Computed values

hydroxylated (0001) surface of wurtzite ZnO with 5.6 bridging OH groups per nm², surface Zn atom (bonded to 4 O; 1.3 Å below the adsorbate-free surface's top heavy atom) beside the adsorbed product of the step O-H* + Sn(OMe)4 → O-Sn(OMe)3* + MeOH, coverage 0.92 per nm² by r²SCAN ΔSCF on r²SCAN+rVV10 geometries (remark: its lab check passed, but had no case like this; the slab has an unscreened polarization field; the slab's own field lowers the top's lines by roughly 0.2 eV against the substrate's; its calibration, in a metal, may not carry over; the product may have lower forms) -> Zn 2p3/2 BE (vs. E_vac of the adsorbate-free surface, one-point calibration to experiment) 1024.76 eV